Computed values

According to HSE, an O vacancy with 2 H atoms added near the interface between orthorhombic Hf₀.₅Zr₀.₅O₂(100) and amorphous Al₂O₃ (within non-crystalline Al₂O₃, 0.7 Å from interface no. 1) (remark: one site in one model; shallow levels aren't counted; the passivant doesn't stay bonded at the defect) has a most stable charge state for E_F at the valence band maximum of orthorhombic Hf₀.₅Zr₀.₅O₂ of 4 e and a stable charge state with the Fermi level at the CBM of orthorhombic Hf₀.₅Zr₀.₅O₂ of 0.00 e.